## trigonal W2NbS3Se3 (P3m1), neutral missing S atom (site 3 of 3), relative to the pure elements, supercell of 36 atoms
MS-B86bl results
remark: doubtful: it includes the strain energy of another functional's geometry
defect formation energy: 3.26 eV

## hexagonal NiPdCo4 (P-6m2), (11-20) face, film thickness 5.1 Å
DFT-r2SCAN results
D(E) averaged from about 0.2 eV below to about 0.2 eV above EF: 0.865 states/eV per atom
largest local magnetic moment (spin contribution): 2.151 μ_B

## trigonal Co8MoNb3 (P3m1), Cu-on-Co substitution (site 4 of 4), x_Cu = 12.5%
DFT-r2SCAN results
length of lattice vector a: 4.780 Å
c lattice constant: 7.806 Å
mean distance between the dopant and its 6 nearest neighbours: 2.418 Å
ΔV_atom/V_atom: 0.600 %

## Zr2NiSi2 (C2/m)
DFT-PBEsol results
Debye temperature from elastic constants: 496.9 K

## CoNi7 (P-6m2), Al substituting for Ni (site 1 of 3), 1 in 21
DFT-PBEsol results
D(E) averaged from about 0.4 eV below to about 0.4 eV above EF: 1.403 states/eV per atom
degree of spin polarisation around EF: -65.90 %
total spin magnetic moment of the cell: 16.6 μ_B
largest local magnetic moment (spin contribution): 1.779 μ_B

## tetragonal VTi2O6 (P4_2/mnm)
DFT-HSE06 results
remark: doubtful
theoretical widest DOS gap near the Fermi level EF: 2.231 eV

## tetragonal La2GeMoO8 (I-4), neutral missing La atom (site 2 of 2), relative to the pure elements, supercell of 24 atoms
DFT-r2SCAN results
defect formation energy: 14.41 eV

## cubic YPo (Fm-3m), neutral missing Y atom, in the yttrium-rich limit, using a cell of 32 atoms
PET-MAD-S 1.6 (machine-learned potential) results
defect formation energy: -0.61 eV

## rhombohedral Ir6Nb7 (R-3m), (10-11) face, film thickness 8.9 Å
PET-OMAD-S (machine-learned potential) results
surface energy σ: 2.69 J/m^2

## MgPb2S2Se (P-3m1)
DFT-PBEsol results
remark: doubtful: the gap is so narrow that the bands may be inverted
electron band mass: 0.25 m_0

## Pb4CdSe2Te3 (Cm), I substituting for Se (next to 3 Cd and 3 Pb), 1 in 6
PET-OMat-S (machine-learned potential) results
substitution energy: -0.03 eV

## Cd2OSe (Pnma), Te substituting for Se, 12.5% Te
MS0 results
theoretical HOMO-LUMO energy gap ΔEHL: 0.000 eV

## orthorhombic Ge2Si3C5 (Imm2), two-dimensional structure, thickness 1 layer
r2SCAN+rVV10 results
theoretical band gap: 0.00 eV

## monoclinic Sn2Cu4AgPd (Pm)
DFT-r2SCAN results
length of lattice vector a: 4.787 Å
b-axis lattice constant: 4.412 Å
c lattice constant: 5.757 Å

## tetragonal Ag2Pd5Zr (I4/mmm), neutral antisite Ag on the Zr sublattice, cell size N_atoms = 32
DFT-HSE06 results
D(E) averaged from about 0.4 eV below to about 0.4 eV above EF: 0.209 states/eV per atom

## Ni2CuSn4 (R-3m), (10-11) surface, 7.1 Å film
DFT-r2SCAN results
avg. NN distance rNN: 2.547 Å
z_max − z_min of the slab's atomic positions: 5.485 Å
minimum atomic pair distance r_min: 2.455 Å

## Ca2Nb2O7 (Fd-3m), Te substituting for Ca, 1 in 8
DFT-r2SCAN results
remark: doubtful: two programs disagree under PBEsol
largest local magnetic moment (spin contribution): 0.546 μ_B

## tetragonal Ga4Rh5Fe (P4/mmm), (1 1 0) face, film thickness 8.4 Å
DFT-HSE06 results
remark: doubtful: it includes the strain energy of another functional's geometry
surface energy σ: 1.61 J/m^2

## hexagonal InPdLa (P-62m), (10-10) face, film thickness 6.6 Å
r2SCAN+SOC results
D(E) averaged from about 0.2 eV below to about 0.2 eV above EF: 0.677 states/eV per atom

## monoclinic WTl2Cl4Br2 (C2/m)
HSE03 results
remark: doubtful: the run may have ended in a false, metastable or unconverged electronic or spin state
D(E) averaged from about 0.4 eV below to about 0.4 eV above EF: 0.448 states/eV per atom

## orthorhombic Mo3WS2Te6 (Imm2), neutral missing Te atom (next to 3 Mo), cell size N_atoms = 24
TM results
theoretical HOMO-LUMO energy gap ΔEHL: 0.000 eV

## tetragonal Mn2K2RbF7 (I4/mmm)
AM05 results
remark: not the ground state
largest local magnetic moment (spin contribution): 4.556 μ_B

## monoclinic silver antimony sulfide (AgSbS2) (P2/c), (0 0 1) face, film thickness 10.8 Å
DFT-r2SCAN results
electron affinity (EA): 3.98 eV

## tetragonal TlK2PO4 (I-42m)
DFT-r2SCAN results
remark: doubtful
hole conductivity effective mass (directional harmonic mean): 4.757 m_0

## FePd6In (P4/mmm), Ni substituting for Fe, 1 in 4
r2SCAN+rVV10 results
D(E) averaged from about 0.4 eV below to about 0.4 eV above EF: 0.734 states/eV per atom
degree of spin polarisation around EF: -22.45 %
total spin magnetic moment of the cell: 15.71 μ_B
largest local magnetic moment (spin contribution): 3.598 μ_B

## Pd2FeO6, neutral missing Fe atom in a sheet, cell size N_atoms = 36
TM results
D(E) averaged from about 0.4 eV below to about 0.4 eV above EF: 0.350 states/eV per atom
degree of spin polarisation around EF: -85.84 %
total spin magnetic moment of the cell: 10 μ_B
largest local magnetic moment (spin contribution): 2.070 μ_B

## USbTe (P4/nmm), Se substituting for Te, 1 in 8
DFT-r2SCAN results
D(E) averaged from about 0.4 eV below to about 0.4 eV above EF: 0.877 states/eV per atom
degree of spin polarisation around EF: 76.02 %
total spin magnetic moment of the cell: 21.13 μ_B
largest local magnetic moment (spin contribution): 2.493 μ_B

## RbLi2AcBi2 (P-3m1), (11-20) surface, 9.8 Å film
BEEF-vdW results
remark: doubtful: it includes the strain energy of another functional's geometry
surface energy σ: 0.51 J/m^2

## MnFe2Ni3 (P4/nmm), (100) surface, 3.5 Å film
DFT (LDA) results
net spin moment: 1.93 μB per atom

## hexagonal lithium peroxide, Fe-on-Li substitution (site 1 of 2), sublattice concentration 1/36
optB88-vdW results
remark: doubtful: it includes the strain energy of another functional's geometry
substitution energy: 2.47 eV

## hexagonal Y2TeSe (P6_3/mmc), (11-20) face, film thickness 8.2 Å
PET-MAD-S 1.6 (machine-learned potential) results
surface energy σ: 0.85 J/m^2

## Au4Ba3, thin (010)-oriented layer, about 12 Å thick, with silver in place of the outermost gold
DFT-PBEsol results
avg. NN distance rNN: 3.004 Å
thickness d from the bottommost to the topmost atom: 9.389 Å
minimum distance d_min from a substitution site to any atom in the rest of the slab: 2.806 Å